{"compound": "amorphous Al2O3 surface bearing 7.2 OH groups per nm²", "system": "reaction O-H* + MoO2Cl2 → O-MoO2Cl* + HCl at a full inhibitor layer of iodoethane (bound by EtI + H* → C2H5* + HI; 4.5 per nm²), surface cell area 1.11 nm², p = 10 Pa", "method": "transition-state theory on HSE06-D3(BJ)//r2SCAN+rVV10", "remark": "not checked against measurements; a higher saddle may lie on the way; an unconfirmed saddle; one patch of a glass that a learned potential made; the separated products may be too high; the slab has a lower form; with estimated vibrations", "log10 of the site-normalised net rate (s⁻¹) at 250 °C, parallel reactions not considered": 4.0, "log10 of the site-normalised net rate (s⁻¹) at 400 °C, parallel reactions not considered": 3.1, "log10 of the site-normalised net rate (s⁻¹) at 550 °C, parallel reactions not considered": 2.4}
{"compound": "bare Cu(111)", "system": "reaction HfCl4 → HfCl3* + Cl* at a full inhibitor layer of acetic acid (bound by AcOH → C2H3O2* + ½ H2; 6.7 per nm²), 1.48 nm² cell, gas at 10 Pa", "method": "transition-state theory on r2SCAN+rVV10", "remark": "not checked against measurements; from a constrained structure, not a true saddle; the inhibitors move aside, over an unknown barrier; the top may be a constrained point on the way into the layer; with estimated vibrations", "log10 of the site-normalised net rate (s⁻¹) at 150 °C, parallel reactions not considered": 4.2, "log10 of the site-normalised net rate (s⁻¹) at 250 °C, parallel reactions not considered": 4.1, "log10 of the site-normalised net rate (s⁻¹) at 350 °C, parallel reactions not considered": 4.0}
{"compound": "methylated amorphous SiO2 (a model of SiOCH), with 2.8 Si-CH3 and 1.4 OH per nm², carrying the product of O-H* + WF6 → O-WF5* + HF", "system": "reaction WF5* + H2 → WHF4* + HF, 1.45 nm² cell, gas at 10 Pa", "method": "transition-state theory on ωB97M-V//r2SCAN+rVV10", "remark": "not checked against measurements; one patch of a glass that a learned potential made; the slab may have a lower form", "log10 of the site-normalised net rate (s⁻¹) at 150 °C, parallel reactions not considered": -19.6, "log10 of the site-normalised net rate (s⁻¹) at 250 °C, parallel reactions not considered": -15.4, "log10 of the site-normalised net rate (s⁻¹) at 350 °C, parallel reactions not considered": -12.6, "log10 of the site-normalised net rate (s⁻¹) at 450 °C, parallel reactions not considered": -10.6}
{"compound": "amorphous Si3N4 surface with 4.3 NH2 and 4.3 NH groups per nm² after WF6 reacts with N-H* to form N-WF5* and release HF", "system": "reaction WF5* + H2 → WHF4* + HF, surface cell area 1.16 nm², p = 10 Pa", "method": "transition-state theory on HSE06-D3(BJ)//r2SCAN+rVV10", "remark": "not checked against measurements; its edge-sharing tetrahedra may be unusually reactive; one patch of a glass that a learned potential made; the adsorbed product is no minimum; the precursor's own reaction is doubtful; the products lie above the transition state; the slab has a lower form", "log10 of the site-normalised net rate (s⁻¹) at 150 °C, parallel reactions not considered": -10.6, "log10 of the site-normalised net rate (s⁻¹) at 250 °C, parallel reactions not considered": -7.7, "log10 of the site-normalised net rate (s⁻¹) at 350 °C, parallel reactions not considered": -5.9, "log10 of the site-normalised net rate (s⁻¹) at 450 °C, parallel reactions not considered": -4.8}
{"compound": "pristine W(110)", "system": "reaction Ta(NtBu)(NMe2)3 → Ta(NtBu)(NMe2)2* + NMe2* (Ta(NtBu)(NMe2)3 = (tert-butylimido)tris(dimethylamido)tantalum), surface cell area 1.13 nm², p = 10 Pa", "method": "transition-state theory on r2SCAN+rVV10", "remark": "this method missed its lab check on sticking probabilities; the product can fall back, so it assumes a further step that takes 1 s", "log10 of the site-normalised net rate (s⁻¹) at 150 °C, parallel reactions not considered": 4.1, "log10 of the site-normalised net rate (s⁻¹) at 250 °C, parallel reactions not considered": 3.9, "log10 of the site-normalised net rate (s⁻¹) at 350 °C, parallel reactions not considered": 3.6, "log10 of the site-normalised net rate (s⁻¹) at 450 °C, parallel reactions not considered": 3.3}
{"compound": "amorphous HfO2 surface bearing 6.7 OH groups per nm²", "system": "reaction O-[C6H11]* + Ru(EtCp)2 → O-Ru(EtCp)* + [C6H11]EtCp (Ru(EtCp)2 = bis(ethylcyclopentadienyl)ruthenium) at a full inhibitor layer of 3-hexyne (bound by hexyne + H* → C6H11*; 2.5 per nm²), surface cell area 1.19 nm², p = 10 Pa", "method": "transition-state theory on ωB97M-V//r2SCAN+rVV10", "remark": "not checked against measurements; an unconfirmed saddle; one patch of a glass that a learned potential made; the separated products may be too high; with estimated vibrations", "log10 of the site-normalised net rate (s⁻¹) at 150 °C, parallel reactions not considered": -39.0, "log10 of the site-normalised net rate (s⁻¹) at 250 °C, parallel reactions not considered": -31.9, "log10 of the site-normalised net rate (s⁻¹) at 350 °C, parallel reactions not considered": -27.1}
{"compound": "bare Ru(0001)", "system": "reaction HfCl4 → HfCl3* + Cl* at a full inhibitor layer of benzotriazole (bound by benzotriazole → C6H5N3*; 1.9 per nm²), 1.57 nm² cell, gas at 10 Pa", "method": "transition-state theory on rev-vdW-DF2//r2SCAN+rVV10", "remark": "not checked against measurements; the product can fall back, so it assumes a further step that takes 1 s; with estimated vibrations", "log10 of the site-normalised net rate (s⁻¹) at 150 °C, parallel reactions not considered": -1.5, "log10 of the site-normalised net rate (s⁻¹) at 250 °C, parallel reactions not considered": -1.1, "log10 of the site-normalised net rate (s⁻¹) at 350 °C, parallel reactions not considered": -0.8}
{"compound": "TiN(111), with a full layer of O in the places of the next N, and H on one O in three, carrying the product of Mo(CO)6 → Mo(CO)5* + CO", "system": "reaction Mo(CO)5* + H2 → Mo(CO)4(H2)* + CO, surface cell area 0.93 nm², p = 10 Pa", "method": "transition-state theory on optB88-vdW//r2SCAN+rVV10", "remark": "not checked against measurements; the ligand could probably leave far faster unaided; the precursor's own reaction is doubtful; the saddle may be that of another motion", "log10 of the site-normalised net rate (s⁻¹) at 150 °C, parallel reactions not considered": -7.1, "log10 of the site-normalised net rate (s⁻¹) at 250 °C, parallel reactions not considered": -4.6, "log10 of the site-normalised net rate (s⁻¹) at 350 °C, parallel reactions not considered": -2.9, "log10 of the site-normalised net rate (s⁻¹) at 450 °C, parallel reactions not considered": -1.7}
{"compound": "bare Mo(110)", "system": "reaction [C8H17S]* + Mo(CO)6 → [C8H17S]Mo(CO)5* + CO at a full inhibitor layer of 1-octanethiol (bound by OctSH → C8H17S* + ½ H2; 5.9 per nm²), 1.54 nm² cell, gas at 10 Pa", "method": "transition-state theory on optB88-vdW//r2SCAN+rVV10", "remark": "not checked against measurements; a higher saddle may lie on the way; from a constrained structure, not a true saddle; other bonds change too; the top may be a constrained point on the way into the layer; with estimated vibrations", "log10 of the site-normalised net rate (s⁻¹) at 150 °C, parallel reactions not considered": -44.5, "log10 of the site-normalised net rate (s⁻¹) at 250 °C, parallel reactions not considered": -36.7, "log10 of the site-normalised net rate (s⁻¹) at 350 °C, parallel reactions not considered": -31.3}